Within PBEsol ΔSCF on r2SCAN+rVV10 geometries, a C atom (bonded to 2 H and 2 C; one of 2 alike) of intact adsorbed butanal on dehydrated amorphous SiO$_2$ surface exposing strained silicon atoms and bearing 1.4 free OH groups per square nanometer (coverage 0.69 × 10¹⁴ cm⁻²) (remark: not checked against measurements; one small patch, and a learned potential made the glass; the surface is metastable, as it has a lower form; at best metastable, as a reacted form is lower) is found to have a core-level C 1s binding-energy shift (relative to C bonded to 2 H and 2 C in gaseous butanal, 1.50 and 1.52 Å from its heavy neighbours) of 0.68 eV. Within RPBE ΔSCF on r2SCAN+rVV10 geometries, a C atom (bonded to H and 2 C, and to Ru of the surface) of intact adsorbed (benzene)(1,3-cyclohexadiene)ruthenium on clean (0001) surface of ruthenium (coverage 0.99 × 10¹⁴ cm⁻²) (remark: not checked against measurements; partly dissociated, with a bond stretched by over 18%; at best metastable, as a reacted form is lower) is found to have a core-level C 1s binding-energy shift (relative to C bonded to H, 2 C and Ru in gaseous Ru(C6H6)(chd), 1.42, 1.42 and 2.21 Å from its heavy neighbours, after adding the adsorbate-free surface's work function) of -1.70 eV.